1. α-cristobalite SiO2(101) with 4.9 Q3 silanols (single Si-OH) per nm², reaction O-Ga(NMe2)2* + H → O-Ga(NMe2)* + HNMe2 (ligand's removal by a hydrogen atom; following O-H* + Ga(NMe2)3 → O-Ga(NMe2)2* + HNMe2; the grafted Ga is bonded to one O and one OH of the surface), 1.63 nm² simulation cell: r2SCAN+rVV10 (remark: not checked against measurements) E_ads before reaction (negative = bound) -0.11 eV, overall reaction energy, from separated reactants to separated products -0.80 eV, energy change from separated reactants to products still adsorbed on the surface -1.76 eV, energy cost of desorbing the gaseous product from the surface 0.96 eV
2. H-Si(110) surface with each top Si atom singly terminated, etch step (*Si)(*SiH)2Si• + IF5(g) → (*Si)(*SiH)2SiF + IF4(g) (the dangling bond taking F from IF5), lateral cell size: 1.25 nm²: RPBE//r2SCAN+rVV10 (remark: not checked against measurements) adsorption energy E_ads before reaction (negative = exothermic) 0.04 eV, energy of the separated products relative to the separated reactants -1.95 eV
3. (2×1) phase of H-covered Ge(001), reaction SnCl2(g) + H* → SnHCl2* (insertion in a surface bond) at a surface Ge atom, 2.56 nm² simulation cell: RPBE//r2SCAN+rVV10 (remark: not checked against measurements) E_ads before reaction (negative = bound) 0.26 eV, overall reaction energy, from the separated reactants to the product 0.10 eV